Sr3CoC3PN2 in Pm, no. 6 was studied in LDA (remark: doubtful: it includes the strain energy of another functional's geometry), where its mixing enthalpy with respect to P63/m Sr3CoC3N3 and P63/m Sr3CoC3P3 equals 17.31 meV atom⁻¹.